First-principles data

According to r2SCAN+rVV10, an m-HfO₂ (100) slab in vacuum (P21/c, 6 cation layers) (1 × (O → 2 F) per face per cell, cell area 27 Å²) (remark: not checked against measurements) has an average bond length d_avg of surface O coordinated to 4 metal atoms of 2.20 Å and a mean QTAIM charge of surface O with 4 nearest-neighbour cations of -1.36 e.
According to r2SCAN+rVV10, a free-standing (111) film of 5 cation layers cut from polar orthorhombic (Pca21) Hf0.5Zr0.5O2 (polar axis c, Hf and Zr in alternate planes, 1×2 cell, with 3 × (F⁻ added on the positive face and O replaced by F on the negative face) per 91 Å² cell) (remark: not checked against measurements) has an average M–O_4c bond length on the positive polar face of 2.18 Å and an avg. Bader charge of O (CN = 4, +P surface) of -1.34 e.
At the r2SCAN+rVV10 level, a free-standing (111) film of 10 cation layers cut from polar orthorhombic (Pca21) ZrO2 (polar axis c, with 1 × (F⁻ added on the positive face and O replaced by F on the negative face) per 46 Å² cell) (remark: not checked against measurements) shows an average M–O_4c bond length on the positive polar face of 2.20 Å and an avg. Bader charge of O (CN = 4, +P surface) of -1.35 e.